Calculated properties

* Mg7Se5Te2 (R3m), +2% uniaxial strain along [11-20], other dimensions held: r2SCAN mh* (harmonic average over directions) 0.569 mₑ, E(ε) − E(0) 2.466 meV per atom, uniaxial stress (+ tensile, − compressive) 1.409 GPa
* ZnGaNO (Pca21), -3% uniaxial strain along [100]: PBEsol mh* (harmonic average over directions) 0.424 mₑ, E(ε) − E(0) 6.641 meV per atom, uniaxial stress (+ tensile, − compressive) -5.876 GPa
* ordered Mg0.5Hg0.5S (P21/m): GLLB-SC mh* (harmonic average over directions) 0.515 mₑ
* In4SiO8 (C2/m), at 16 GPa: r2SCAN (remark: doubtful) mh* (harmonic average over directions) 4.314 mₑ
* BaAlBO3F2 (P63/m): HSE06 (remark: doubtful) mh* (harmonic average over directions) 4.621 mₑ
* La4Cu4O4SSe3 (P4mm), -0.8% uniaxial strain along [110]: PBEsol mh* (harmonic average over directions) 0.581 mₑ, E(ε) − E(0) 0.522 meV per atom, uniaxial stress (+ tensile, − compressive) -1.136 GPa
* Zn2MoO5 (C2): PBEsol mh* (harmonic average over directions) 1.665 mₑ
* RbPbRhF6 (F-43m), at 2 GPa: WC mh* (harmonic average over directions) 5.231 mₑ
* CaPb2O5 (C2/c): PBEsol (remark: doubtful) mh* (harmonic average over directions) 2.140 mₑ
* InAlB2N4 (I-42m): LAK (remark: doubtful) mh* (harmonic average over directions) 0.644 mₑ
* AsCl5 (C2/m), at 0.5 GPa: TASK (remark: doubtful) mh* (harmonic average over directions) 1.490 mₑ
* tetragonal CsAuBr3 perovskite, -0.8% biaxial strain in the (001) plane: PBEsol (remark: doubtful: the gap is so narrow that the bands may be inverted) mh* (harmonic average over directions) 0.113 mₑ